Q: What does HSE give for Ga on Si's site next to vanadium (V, which isn't a vacancy) on Si's site in 4H-SiC (P63mc) (4H polytype, charge -1, spin 1/2, on the hexagonal site of Si and the quasi-cubic site of Si, about Cs symmetry, nucleus: Si with 4 C at 1.85 to 1.90 Å, 3.11 Å from the atom with the most spin, mean of 2 alike) (remark: the isotropic part lacks core polarization)?
A: The A_iso(²⁹Si) is -22.5 MHz and the b(²⁹Si) (A∥ = a + 2b) is -1.66 MHz.